Si_S defect in a free-standing 1T-ZrS2 monolayer was studied in r²SCAN+rVV10 (remark: depends on the cell's size; a carrier spreads over the cell; one charge is never the lowest in HSE06 (negative U); such values missed their lab check), where its transition level ε(−/0) measured from the VBM equals 1.60 eV, its transition level ε(−/0) measured down from the CBM equals -0.06 eV and its absolute (0/-1) transition level (vacuum level = 0) equals -5.20 eV.

Si self-diffusion along the Σ11 (113)[1-10] symmetric tilt grain boundary in diamond-cubic Si (charge 0) was studied in DFT (r2SCAN) (remark: not checked against measurements; not relaxed in its magnetic state), where its silicon vacancy migration barrier in the [1-10] direction equals 1.51 eV and its silicon vacancy migration barrier in the [33-2] direction equals 1.51 eV.

Within RPBE, CoSi2Y (Cmcm, no. 63) (remark: not checked against measurements) is found to have an a-axis Drude plasma energy squared of 22.7 eV², a ħ²ω_p² (Drude, E ∥ b) of 7.46 eV² and a ħ²ω_p² (Drude, E ∥ c) of 30.8 eV².

Randomly distributed substitutional Ag on Mo sites in Mo (Im-3m, no. 229) (12.0 per 100 lattice sites, atoms at rest, averaged over directions) was studied in PBEsol + Kubo-Greenwood, where its residual resistivity ρ0 equals 63.5 μΩ cm and its specific residual resistivity of the defects ρ0/c equals 5.3 μΩ cm per % of sites.

Within hybrid DFT (HSE06), a titanium–arsenic defect pair (Ti_Si–As_Si) in 4H-CSi (in its lowest form at each charge) (remark: the pair may not be bound; not checked against measurements) is found to have a Fermi level above EV at which the stable charge state changes between +1 and 0, for a hydrostatic volume change of -1.5% of 2.522 eV, a Fermi level above EV at which the stable charge state changes between +1 and 0, for a hydrostatic volume change of +1.5% of 2.436 eV, a (+1/0) charge transition level above the VBM at -2% biaxial strain in the (001) plane of 2.526 eV, a (+1/0) charge transition level above the VBM at +2% biaxial strain in the (001) plane of 2.264 eV, a Fermi level above EV at which the stable charge state changes between +1 and 0, for the lowest-energy defect orientation at -1% strain under uniaxial stress along [100] of 2.426 eV and a Fermi level above EV at which the stable charge state changes between +1 and 0, for the lowest-energy defect orientation at +1% strain under uniaxial stress along [100] of 2.403 eV.

A silicon vacancy defect in MoSi2 (I4/mmm, no. 139) was studied in PBEsol + dilute-defect thermodynamics (remark: the same calculation in r2SCAN missed its lab check on diffusion in compounds; may not be converged with the cell's size), where its apparent defect formation energy at 300 °C, stoichiometric composition equals 2.37 eV, its apparent activation energy of defect formation at 300 °C for a 0.2 at.% Mo excess equals 0.70 eV and its apparent activation energy of defect formation at 300 °C for a 0.2 at.% Si excess equals 3.56 eV.

A tin–beryllium defect pair (Sn_In–Be_In) in ZB InP (charge 0, Cs symmetry, local vibrational mode: the 2nd highest of 6) was studied in DFT (r2SCAN), where its harmonic frequency ω equals 449 cm⁻¹ and its harmonic vibrational frequency (64-site supercell, single k-point) equals 444 cm⁻¹.

H2O2 on clean GaAs(110) (coverage 0.74 per nm², reacted: split into OH2 (on Ga) and O (on As and Ga), 1 O-O and 1 O-H bonds opened and 1 O-H bond formed) was studied in ωB97M-V//r²SCAN+rVV10 (remark: the same calculation in r2SCAN+rVV10 missed its lab check; other products may be lower), where its reactive adsorption energy from the gas (negative if exothermic) equals -3.67 eV.

Mn on In's site in ZnInGaO4 (R3m) (ordered model, charge +1, 3 unpaired electrons) was studied in r²SCAN + T-matrix (remark: not checked against measurements; the defect's scattering is probably a little low; a charged defect's resonance can depend on the cell's size; leaves out scattering by the defect's spin or reorientation; the change in the bonds probably reaches beyond the atoms calculated; the real, disordered material conducts heat much less well), where its first (lowest) phonon-scattering resonance frequency, from phase shifts, whether sharp or broad equals 2.6 THz.

Within DFT (r2SCAN), Ge impurity in NV (P-6m2, no. 187) (rich limits set by the pure elements or spontaneous vacancies, ignoring other compounds) (remark: not checked against measurements) is found to have a Q_int (equilibrium, V-rich, from the most stable site) of 8.24 eV and a Q_int (equilibrium, N-rich, from the most stable site) of 10.30 eV.

the aqueous cleavage of the Nb-O bond of NbO(OH)2-ONbO(OH)2 (a cluster model of Nb2O5) by H2O2 (keeping its O-O bond) (3 further explicit waters, etchant at 1 mol/L, a path on which the metal first binds the new group) was studied in ωB97M-V/SMD//B3LYP-D4 (remark: this method missed its lab check; includes the metal's uptake of water; the metal may hold too few waters; forms with a further bridge, which can be much lower, were left out), where its free energy of intermediate 3 with respect to the isolated reactants at 25 °C (bond not yet cleaved, metal bearing a new group other than water) equals -54.5 kJ mol⁻¹ and its relative Gibbs energy of the post-reaction complex (25 °C, separated reactants as zero) equals -26.2 kJ mol⁻¹.

A Hf atom (bonded to 6 O at 1.90 to 2.42 Å; 2.1 Å from the defect's centre; 1.5 Å into the monoclinic HfO2 from the interface) at an O vacancy (charge 0; 3.4 Å into the monoclinic HfO2 from the interface) in a stack of (001)-oriented monoclinic HfO2 on amorphous SiO2 was studied in r²SCAN ΔSCF on HSE06 geometries (remark: atoms' shifts narrowly missed their lab check; one small model of the interface; the frozen core made Hf's shifts 21% too large in test molecules), where its defect-induced shift in the Hf 4f binding energy of the same atom equals -0.84 eV.

A Mo atom (bonded to 4 N, and to 2 O of the surface) of intact adsorbed Mo(NMe2)4 on a-HfO2 functionalized with OH at 6.7 groups/nm² (coverage 0.84 per nm²) was studied in PBEsol ΔSCF on r²SCAN+rVV10 geometries (remark: its lab check passed, but had no case like this; one small patch, and a learned potential made the glass; a lower magnetic state wasn't used; its calibration, in a metal, may not carry over; at best metastable, as a reacted form is lower; less sure for a transition metal in a compound), where its EB(Mo 3d5/2) (adsorbate-free surface E_vac = 0, calibrated to one experimental line) equals 233.20 eV.

Within RPBE, an ordered alloy with Be substituting for 1 of 8 Al atoms in AlN (P63mc, no. 186) (wurtzite structure, neutral Al7BeN8 cell of symmetry P3m1, in tension along [0001], other stresses relaxed) (remark: the cell distorts with no load, and only one orientation of that was followed) is found to have a Cauchy stress at 15% tensile strain of 28.1 GPa, a Cauchy stress at 16.1% tensile strain of 28.4 GPa and a Cauchy stress at 17.5% tensile strain of 27.9 GPa.

interstitial H in amorphous Ga-Sn-Zn oxide (Ga:Sn:Zn = 1:2:4) (mean over sites) was studied in DFT (r2SCAN) (remark: a learned potential made the glass; not checked against measurements), where its minimum single-hop proton migration barrier to another O, q = +1 equals 0.71 eV and its lowest Em for one H jump from metal to metal, charge -1 equals 0.77 eV.

Within TASK, interstitial N near the interface of SiO2 on Si3N4 (1.7 Å into the amorphous SiO2 from interface 1, bonded to 3 Si at charge +1, bonded to 2 Si at charge -3) (remark: one site in one model; shallow levels aren't counted; includes a wider rearrangement of the stack; the defect moves or rebonds away from this site; its depth differs with its charge) is found to have an energetically favored charge state with the Fermi level at the top of the valence band of amorphous Si3N4 of 0.00 e and a charge state of lowest formation energy at the conduction band minimum of amorphous Si3N4 of -3 e.

Within HSE06 on r²SCAN+rVV10 geometries, Sr/Sn co-substituted GaN in the layered hexagonal phase, kept flat, with cation-site fractions of 4.17% and 4.17%, respectively (stress-free, one quasi-random Ga44Sr2Sn2N48 cell) (remark: not checked against measurements) is found to have an energy above the wurtzite phase of 458.4 meV per formula unit.

gaseous Y(NHMe)3 (name: tris(methylamido)yttrium) was studied in ωB97X-D3(BJ), where its distance from central Y to ligand N equals 2.158 Å, its θ_min(N–Y–N) equals 119 degrees and its widest N–Y–N angle equals 121 degrees.

a HfSSe (Se-Hf-S from the bottom) on ZrS2 bilayer in AbC BcA stacking (sites lettered from the bottom, anions in capitals, strained to a common lattice) was studied in HSE06-D3(BJ) on r²SCAN+rVV10 geometries (remark: not checked against measurements), where its Δφ (electrostatic potential in vacuum, above minus below) equals 67.2 mV.

Ti on La's site in hexagonal La2O3 (P-3m1) (charge +2, spin 1/2, about Cs symmetry, nucleus: La with 7 O at 2.33 to 2.76 Å, 2.76 Å from the atom with the most spin, mean of 2 alike) was studied in DD-PBE0 on HSE06 geometries (remark: the isotropic part lacks core polarization), where its ¹³⁹La Fermi contact hyperfine coupling equals -12.3 MHz and its ¹³⁹La dipolar hyperfine term A_dip (A∥ = A_iso + 2A_dip) equals -1.14 MHz.

Within CCSD(T)//ωB97X-D3(BJ), the gas-phase dissociation Zr(NH2)3(NMe2) → Zr(NH2)3 + NMe2 (remark: not checked against measurements) is found to have a bond dissociation energy at 0 K of 3.82 eV.

the surface reaction HCOOH* → HCOO* + H* over Ir(111) in the presence of 1.9 adsorbed acac groups per nm² (1.61 nm² cell, acac: acetylacetonate) was studied in harmonic transition-state theory on optB88-vdW//rev-vdW-DF2 (remark: the same calculation in rev-vdW-DF2 missed its lab check on clean surfaces' barriers; any barrier to entering the layer is left out), where its log10 γ (reaction probability per gas-phase collision with the surface, no blocking by the layer, 300 °C) equals 0.0.

The etch step (*Ge)3GeH + NF2(g) → (*Ge)3Ge• + NHF2(g) (NF2• taking H) on H-covered Ge(111) with one adatom bound to each topmost Ge (1.25 nm² cell) was studied in HSE06-D3(BJ)//r²SCAN+rVV10 with a ωB97M-V cluster correction (remark: r2SCAN+rVV10 missed its lab check on barriers; semilocal DFT tends to lower or remove radicals' barriers), where its barrier height ΔE‡ above the adsorbed pre-reaction complex equals 0.50 eV, its E(TS) − E(separated reactants) equals 0.40 eV, its Ea,rev (from adsorbed products) equals 0.79 eV and its largest forward energy span between any two states of the reaction profile, including desorption equals 0.50 eV.

Within transition-state theory on r²SCAN+rVV10, one He atom in As2Se3 with an amorphous structure (remark: not checked against measurements; a learned potential made the glass; uncertain by an order of magnitude or more; a real film may be far more permeable; in some cells a lower path may be missing, or the top is approximate, as no saddle converged) is found to have a log₁₀[P/(mol m⁻¹ s⁻¹ Pa⁻¹)] for the dilute gas at 25 °C, 5-cell median of -21.9, a log₁₀[P/(mol m⁻¹ s⁻¹ Pa⁻¹)] for the dilute gas at 200 °C, 5-cell median of -18.7 and a log₁₀[P/(mol m⁻¹ s⁻¹ Pa⁻¹)] for the dilute gas at 400 °C, 5-cell median of -16.9.